formula  symmetry  method  result
YbMg2Cu9  P63/mmc  DFT (r2SCAN)  ρλ figure of merit along the worst transport axis 17.9 ×10⁻¹⁶ Ω m²
Ce5Th3N8  R-3m, #166  DFT (r2SCAN)  ρλ figure of merit along the worst transport axis 19.2 ×10⁻¹⁶ Ω m²; degree of spin polarization of the current -56 %
Cu4Ag3Au2  C2/m, #12  DFT (r2SCAN)  ρλ figure of merit along the worst transport axis 10.2 ×10⁻¹⁶ Ω m²
Ti4AuC2Bi  P-6m2, #187  DFT (r2SCAN)  ρλ figure of merit along the worst transport axis 19.7 ×10⁻¹⁶ Ω m²
TiCoNiGe  I-4m2, #119  DFT (r2SCAN)  ρλ figure of merit along the worst transport axis 32.2 ×10⁻¹⁶ Ω m²; degree of spin polarization of the current 27 %
Ba2Rh3PdSn4  P-4m2, #115  DFT (r2SCAN)  ρλ figure of merit along the worst transport axis 51.8 ×10⁻¹⁶ Ω m²
Nb2CuIn  P4/mmm, #123  DFT (r2SCAN)  ρλ figure of merit along the worst transport axis 17.5 ×10⁻¹⁶ Ω m²
TiTa  P21/m, #11  DFT (r2SCAN)  ρλ figure of merit along the worst transport axis 15.0 ×10⁻¹⁶ Ω m²; degree of spin polarization of the current 7 %
Ti3Ni2IrAl3  P-62m  DFT (r2SCAN)  ρλ figure of merit along the worst transport axis 79.4 ×10⁻¹⁶ Ω m²; degree of spin polarization of the current 25 %
La2IrAg  Pnma, #62  DFT (r2SCAN)  ρλ figure of merit along the worst transport axis 36.6 ×10⁻¹⁶ Ω m²
Ti3Co4Sn  P4/mmm, #123  DFT (r2SCAN)  ρλ figure of merit along the worst transport axis 25.0 ×10⁻¹⁶ Ω m²; degree of spin polarization of the current 93 %
La5Au2In  I4/mcm, #140  DFT (r2SCAN)  ρλ figure of merit along the worst transport axis 27.0 ×10⁻¹⁶ Ω m²; degree of spin polarization of the current -11 %
LaPdCuSi2  I-4m2  DFT (r2SCAN)  ρλ figure of merit along the worst transport axis 15.3 ×10⁻¹⁶ Ω m²
Y4AuSe3  Cmmm  DFT (r2SCAN)  ρλ figure of merit along the worst transport axis 27.9 ×10⁻¹⁶ Ω m²
NbVWMo2  P21/m  DFT (r2SCAN)  ρλ figure of merit along the worst transport axis 9.83 ×10⁻¹⁶ Ω m²
Ta2SiH  I4/mcm, #140  DFT (r2SCAN)  ρλ figure of merit along the worst transport axis 16.9 ×10⁻¹⁶ Ω m²